Computed values

Calculations on the reaction CH3CH2CH2C* → CH3CH2CHC* + H* on Si-terminated C49-TiSi2(021) (axes a < c < b) with rev-vdW-DF2 yield a C-H distance in the transition state (breaking bond) of 1.45 Å, a magnitude of the transition state's imaginary frequency (rigid slab) of 785 cm-1, a net Bader charge on the adsorbate in the transition state of -1.45 e and a zero-point correction to the forward barrier of -0.16 eV.

Calculations on the 10 O atoms (those within 4 Å of the defect) at an O vacancy (charge +2; the missing O was bonded to 2 In and 2 Zn; nearest metals Zn at 2.1 Å, In at 2.3 Å, In at 2.5 Å, Zn at 3.0 Å and Zn at 3.1 Å) in amorphous In-Zn-O with In:Zn = 1:1 with r²SCAN (remark: not checked against measurements; a learned potential made the glass; without the cell's charged background, about 0.2 eV higher per unit of positive charge) yield a mean initial-state O 1s binding-energy shift (relative to the same atoms without the defect) of 0.14 eV.

Calculations on CuBe (Pm3̄m, cubic) with r²SCAN (remark: not checked against measurements) yield a squared Drude plasma energy of 94.6 eV².

Calculations on the gas-phase dissociative ionization e⁻ + MoF5(SMe) → MoF4(SMe) + F⁺ + 2 e⁻ with ωB97M-V//ωB97X-D3(BJ) (remark: not checked against measurements) yield a thermochemical threshold energy at 0 K of 20.32 eV.

With transition-state theory on r2SCAN+rVV10, we obtain for the reaction SiH2(g) + CH3* → CH2(SiH3)* (insertion in a surface bond) at a surface C atom on otherwise H-covered 4H-SiC(000-1) (a neighbouring C bears H, 0.98 nm² cell) (remark: not checked against measurements) a log10 of the rate constant of crossing the barrier in s⁻¹ (from the adsorbed state, 1100 °C) of 10.0 and a log10 of the rate constant of crossing the barrier in s⁻¹ (from the adsorbed state, 1350 °C) of 10.4.

Calculations on a-SiOₓ with x = 1.5 and one extra K atom (EF − E_VBM = Eg/2) with r2SCAN+rVV10 on r2SCAN geometries (remark: not checked against measurements; the glass is a bond-switching model) yield a most stable charge state of 1 e.

Calculations on Hf(OMe)4 adsorbed on bare α-MoO3(010) (undissociated, 0.77 molecules/nm²) with r2SCAN+rVV10 yield a deformation energy of the surface of 0.06 eV, a deformation energy of the adsorbate of 0.50 eV, an interaction energy of the deformed adsorbate and surface of -1.14 eV and a nonlocal dispersion term of the adsorption energy of -0.52 eV.

With HSE06 on r2SCAN geometries, we obtain for a Zn atom (bonded to 4 O; 3.86 Å from the defect) at an O vacancy (charge 0; the missing O was bonded to 3 In and 1 Ga; nearest metals Ga at 1.6 Å, In at 1.9 Å, In at 2.4 Å, In at 2.4 Å and Ga at 3.5 Å) in In-Ga-Zn oxide (amorphous, 2:1:2 metal atomic ratio) (remark: such values missed their lab check; a learned potential made the glass) a quadrupole coupling C_Q of ⁶⁷Zn of 11.6 MHz.

Calculations on the decomposition of chemisorbed or physisorbed AlCl₄ to surface-bound AlCl₃ and Cl on Al/Rh-terminated RhAl(110) with rev-vdW-DF2 yield a Al-Cl distance in the transition state (breaking bond) of 2.31 Å, a magnitude of the transition state's imaginary frequency (rigid slab) of 86 cm-1, a net Bader charge on the adsorbate in the transition state of -0.67 e and a zero-point correction to the forward barrier of -0.02 eV.

Calculations on the gas-phase reaction Ta(N(CH3)2)5 → TaH(N(CH3)2)4 + CH3NCH2 with optB88-vdW//PBE0-D3(BJ) (remark: not checked against measurements) yield a reaction enthalpy at 298 K of 150.7 kJ/mol.

Calculations on Mo(CH2CHCH2)Cp adsorbed on Mo(111) with rev-vdW-DF2 (remark: this method missed its lab check) yield a formation energy (against Mo(s), CH4(g) and H2(g)) of 5.45 eV.

Calculations on O-site P (P_O) in bixbyite In₂O₃ (relaxed off-site P, interstitial–vacancy-like configuration, defect charge +5) with HSE06 (remark: rough, as an atom is too loosely held to be harmonic) yield a stretching force constant between P and O (the nearest O among the neighbors of P and of its starting site) of 31.1 eV/Å², a stretching force constant between P and O (the 2nd to 3rd nearest O among the neighbors of P and of its starting site) of 27.8 eV/Å², a stretching force constant between P and In (the nearest In among the neighbors of P and of its starting site) of 9.2 eV/Å², a stretching force constant between P and In (the 2nd nearest In among the neighbors of P and of its starting site) of 3.7 eV/Å², a stretching force constant between P and In (the 3rd nearest In among the neighbors of P and of its starting site) of 3.7 eV/Å² and a stretching force constant between P and In (the 4th nearest In among the neighbors of P and of its starting site) of 0.7 eV/Å².

Calculations on the reaction MoCp2H2 → MoH(C5H5)2* + H* (MoCp2H2 = bis(cyclopentadienyl)dihydridomolybdenum) at a full inhibitor layer of butanethiol (bound by BuSH → C4H9* + S* + ½ H2; 2.7 per nm²) on bare (110) face of tungsten (1.48 nm² supercell) with r2SCAN+rVV10 (remark: not checked against measurements; a spectator ligand has slipped on or left its metal; the inhibitors move aside, over an unknown barrier) yield a reaction energy (from the separated reactants to the adsorbed products) of -0.59 eV.

With r²SCAN, we obtain for nitrogen substituting for oxygen in amorphous InGaZnO₄ generated with a cooling rate of 3 K/ps (oxygen site, original nearest neighbors: Zn 1.98 Å, In 2.15 Å, In 2.17 Å, In 2.19 Å) (remark: a learned potential made the glass; not checked against measurements, and a related check on crystals missed; one site in one model) a transition level above valence band (+1/-1) of 0.82 eV.

With harmonic transition-state theory on optB88-vdW//rev-vdW-DF2, we obtain for the reaction BHN(C(CH3)(NCH3))(CH3)* → BN(C(CH3)(NCH3))(CH3)* + H* on Rh(111) (remark: the same calculation in rev-vdW-DF2 missed its lab check on barriers) a log10 of the forward rate constant in s⁻¹ (200 °C) of 12.8, a log10 of the forward rate constant in s⁻¹ (300 °C) of 13.0, a log10 of the forward rate constant in s⁻¹ (400 °C) of 13.1 and a log10 of the backward rate constant in s⁻¹ (300 °C, per site at unit coverages) of 7.3.

Calculations on CH₂CCH₂(ads) on IrAl(110) with Al/Ir termination with RPBE//rev-vdW-DF2 (remark: the same calculation in rev-vdW-DF2 missed its lab check) yield an adsorption energy (negative if bound) of -0.81 eV and a formation energy (against CH4(g) and H2(g)) of 4.03 eV.

Calculations on the gas-phase dissociative electron attachment e⁻ + ZrH(NHMe)3 → Zr(NHMe)3 + H⁻ with r2SCAN-D4//ωB97X-D3(BJ) (remark: not checked against measurements) yield a thermochemical threshold energy at 0 K of 2.37 eV.

With LAK on r2SCAN geometries, we obtain for an H on metal at an O vacancy holding two H (charge +2) in In-Ga-Zn oxide (amorphous, 10:1:1 metal atomic ratio) (remark: such values missed their lab check, which had only other elements; a learned potential made the glass) a size of the quadrupole coupling C_Q of ²H (mean over 4 sites) of 0.044 MHz, a size of the quadrupole coupling C_Q of ²H (lowest of 4 sites) of 0.022 MHz, a size of the quadrupole coupling C_Q of ²H (highest of 4 sites) of 0.069 MHz and a scatter (1σ) of the size of the quadrupole coupling C_Q of ²H (over 4 sites) of 0.021 MHz.

Calculations on the reaction SiHN(C(CH3)(NCH3))(CH3)* → SiN(C(CH3)(NCH3))(CH3)* + H* on Ru(10-11) with RPBE//rev-vdW-DF2 (remark: no saddle, as the path falls straight to the products) yield an energy of the proposed path's top above the adsorbed reactant of 0.51 eV.

With ωB97M-V//ωB97X-D3(BJ), we obtain for the CH₂ + O⁺ dissociation channel of isolated HCHO⁺ (remark: not checked against measurements; unsure, as CCSD(T) disagrees) a dissociation energy at 0 K of 10.74 eV.

Calculations on the reaction HfCl4 → HfCl3* + Cl* at a full inhibitor layer of (dimethylamino)trimethylsilane (bound by SiMe3(NMe2) + H* → SiC3H9* + C2H7N; 2.8 per nm²) on Cu native-oxide surrogate, Cu₂O(100) with 5.6 bridging OH per square nanometer (1.43 nm² supercell) with rev-vdW-DF2//r2SCAN+rVV10 (remark: not checked against measurements; a product has no bond to the surface, and might desorb; a surface atom is drawn up, over an unknown barrier) yield a reaction energy (from the separated reactants to the adsorbed products) of -0.92 eV.

Calculations on a Ga atom (bonded to 4 O; 3.98 Å from the defect) at an O vacancy holding one H (charge +1; as H on metal; the missing O was bonded to 1 Ga and 3 Zn; nearest metals Zn at 1.7 Å, Zn at 1.9 Å, Zn at 2.2 Å, Ga at 2.9 Å and Zn at 2.9 Å) in In-Ga-Zn oxide (amorphous, 1:3:6 metal atomic ratio) with HSE06 on r2SCAN geometries (remark: such values missed their lab check; a learned potential made the glass) yield a quadrupole coupling C_Q of ⁷¹Ga of -18.9 MHz.

With ωB97M-V/SMD//B3LYP-D4 with no outer waters, we obtain for [Sn(HO₂)₂(OH)₂(H₂O)₂] dissolved in water (octahedral, singlet, ligand bound by 2 O, protonated at O ×2; ligand, in any protonation state: peroxide) a HOMO energy of -9.855 eV, a LUMO energy (may be a diffuse state) of 0.275 eV, a continuum solvation energy of -164.3 kJ/mol and a dipole moment of 9.81 D.

With r2SCAN with semicore states, we obtain for an O atom (bonded to 2 Ga and 1 Zn at 1.84 to 2.03 Å) in In-Ga-Zn oxide (amorphous, 1:3:2 metal atomic ratio) (quenched structure 5, no defects) (remark: such values missed their lab check; a learned potential made the glass) a quadrupole coupling C_Q of ¹⁷O of 3.77 MHz.